First-principles data

Q: What does PBEsol on HSE06 geometries give for Hf-site Ca adjacent to O-site F in monoclinic hafnium oxide [#14] (charge 0, spin 1/2, on the O site with 3 Hf at a mean 2.08 Å, about C1 symmetry, nucleus: F with 2 Hf at 2.09 to 2.22 Å and 1 Ca at 2.23 Å, part of the defect, 2.94 Å from the atom with the most spin) (remark: this charge is never the stable one; in a test radical the isotropic part was over 25% off the all-electron value)?
A: The isotropic part of the fluorine-19 hyperfine coupling is -0.62 MHz and the ¹⁹F dipolar hyperfine coupling T (A∥ = A_iso + 2T) is 3.47 MHz.

Q: What does HISS + one-dimensional multiphonon theory with HSE06 coupling give for Ga-site Mn adjacent to H at an interstitial site in wurtzite gallium nitride (M_tot = 4 μ_B at q = +1, M_tot = 5 μ_B at q = 0) (remark: other routes probably dominate; such values missed their lab check badly, and real capture can be far faster)?
A: The σ_n(T = 300 K) for direct multiphonon capture of an electron at a defect of charge +1 is 2.3e-24 cm².

Task: estimate the r²SCAN-D4/SMD//B3LYP-D4 result for the aqueous cleavage of the Al-O bond of AlCl2(H2O)-OAl(OH)2(H2O) (a cluster model of Al2O3) by HCl (3 further explicit waters, etchant at 1 mol/L, its parts already together, a path on which the metal first binds the new group) (remark: this method missed its lab check; includes the metal's uptake of water; the metal may hold too few waters; forms with a further bridge, which can be much lower, were left out).
Answer: relative Gibbs energy of the pre-reactive complex (25 °C, separated reactants as zero) -47.2 kJ mol⁻¹, ΔG at 25 °C from the separated reactants to the first transition state (Al–Cl bond formation with hydrogen transfer) -17.8 kJ mol⁻¹, Gibbs free energy of the intermediate (bond intact, new non-water ligand on the metal) relative to the separated reactants at 25 °C -20.8 kJ mol⁻¹, relative free energy of TS2 at 25 °C (Al-O cleavage, separated reactants taken as zero) 19.9 kJ mol⁻¹ and Gibbs energy ΔG of the post-reactive complex relative to the reactants at infinite separation (25 °C) -5.3 kJ mol⁻¹

Q: What does HSE06 ΔSCF on r²SCAN geometries give for the O atom (of those within 4 Å) whose 1s level changes most at interstitial H (charge -1) in amorphous InGaO_x (In/Ga = 1/2) (remark: not checked against measurements; a learned potential made the glass; without the cell's charged background, about 0.2 eV higher per unit of positive charge; some sites include a lasting rearrangement of the glass; most sites probably have a lower form)?
A: The avg. ΔBE(O 1s) (32 sites, vs. mean O BE of the defect-free film) is -0.34 eV, the O 1s BE shift vs. the defect-free film's O mean (lowest of 32 sites) is -1.35 eV, the XPS binding-energy shift of O 1s from the oxygen average in the defect-free film (highest value among 32 sites) is 0.79 eV, the average O 1s chemical shift for oxygen bonded to 3 Ga (3 sites, relative to the mean oxygen binding energy in the defect-free film) is 0.20 eV, the O 1s core-level binding energy shift relative to the O average in the defect-free film, averaged over the 6 sites bonded to 2 In and 1 Ga is -0.55 eV and the O 1s core-level binding energy shift relative to the O average in the defect-free film, averaged over the 4 sites bonded to 2 In and 2 Ga is -0.23 eV.